Calculated properties

Crystal, Symmetry, System, Method, Remark, Result
"ZrO2: monoclinic ZrO2 with 1 N, 1 Ti and 1 H added, and 1 Zr removed, in charge state −2, structure 836cb4", -, -, PBEsol, -, energy from the start -2.39 eV
monoclinic RhB3S3, "Cm, #8", -, DFT (r2SCAN), -, shear modulus 125 GPa; Young's modulus 296 GPa
orthorhombic AlErB4, "Pbam, #55", H_i, BEEF-vdW, 4f moments left out, binding energy of one added H atom -1.50 eV; volume that one added H atom takes up 2.9 Å³; change of the cell's net moment with one H atom added 0.00 μB
orthorhombic CdRbBr3, "Pnma, #62", -, r2SCAN+rVV10, -, net moment 0.0 μB/atom